transition-state theory with Eckart tunneling on ωB97M-V//ωB97X-D3(BJ) predicts that the gas-phase protolysis GeCl3OH + H2O → GeCl2(OH)2 + HCl (remark: this method missed its lab check on rates) has a log10 of the ratio of reaction rate to collision rate at 100 °C in the high-pressure limit of -14.9, a log10 of the ratio of reaction rate to collision rate at 200 °C in the high-pressure limit of -12.9, a log10 of the ratio of reaction rate to collision rate at 300 °C in the high-pressure limit of -11.5 and a log10 of the ratio of reaction rate to collision rate at 400 °C in the high-pressure limit of -10.5.
transition-state theory with Eckart tunneling on ωB97M-V//ωB97X-D3(BJ) predicts that the protonolysis reaction BBrF₂(g) + HF(g) → BF₃(g) + HBr(g) (remark: this method missed its lab check on rates) has a log10 of the ratio of reaction rate to collision rate at 100 °C in the high-pressure limit of -9.2, a log10 of the ratio of reaction rate to collision rate at 200 °C in the high-pressure limit of -8.1, a log10 of the ratio of reaction rate to collision rate at 300 °C in the high-pressure limit of -7.4 and a log10 of the ratio of reaction rate to collision rate at 400 °C in the high-pressure limit of -6.9.